| Formula | Space group | Theory | Result |
|---|---|---|---|
| Sr2Au2Bi | Immm | r2SCAN+rVV10 | ⟨V_Bader⟩(Sr) 19.7 Å³; ⟨V_Bader⟩(Au) 31.4 Å³; ⟨V_Bader⟩(Bi) 38.1 Å³ |
| PrIrIn5 | P4/mmm | r2SCAN | occupation n_5d per Pr atom 2.6; praseodymium 5d band centre (filled states only, Fermi level at zero) -2.45 eV; occupation n_5d per Ir atom 8.2; iridium 5d band centre (filled states only, Fermi level at zero) -2.69 eV; occupation n_5s per In atom 1.1; indium 5s band centre (filled states only, Fermi level at zero) -5.86 eV |
| Sr6Y2Al4O15 | C2 | r2SCAN | occupation n_4d per Y atom 1.3; VBM-referenced center of mass of the occupied Y 4d partial DOS -2.22 eV; occupation n_3p per Al atom 0.7; VBM-referenced center of mass of the occupied Al 3p partial DOS -2.48 eV; occupation n_2p per O atom 5.2; VBM-referenced center of mass of the occupied O 2p partial DOS -1.50 eV |
| C8H20CdI4N2 | P2/c | r2SCAN+rVV10 | ⟨V_Bader⟩(N) 7.3 Å³; ⟨V_Bader⟩(H) 6.1 Å³; ⟨V_Bader⟩(Cd) 20.7 Å³; ⟨V_Bader⟩(C) 8.4 Å³; ⟨V_Bader⟩(I) 54.0 Å³ |
| Sc5Zr | P-62m | r2SCAN | EFG Vzz (Zr) 4.01 ×10²¹ V/m²; zirconium electric field gradient (EFG) asymmetry parameter 0.00; size of the Zr NMR quadrupolar coupling CQ 17.1 MHz; highest pure quadrupole resonance frequency of zirconium 5.12 MHz |
| C17H14N2O | P-1 | r2SCAN+rVV10 | occupation n_2p per C atom 2.8; VBM-referenced center of mass of the occupied C 2p partial DOS -4.36 eV; occupation n_1s per H atom 0.7; VBM-referenced center of mass of the occupied H 1s partial DOS -5.34 eV; occupation n_2p per O atom 4.7; VBM-referenced center of mass of the occupied O 2p partial DOS -2.51 eV |
| Ba3AsN | P6_3/mmc | r2SCAN+rVV10 | electron mass m* in the basal (ab) plane 0.31 m₀; me*[001] 1.2 m₀ |
| CrP | P-6m2 | r2SCAN | CIELAB lightness L* 77; CIELAB red-green coordinate a* -4; b* 3; metric chroma C*ab 5 |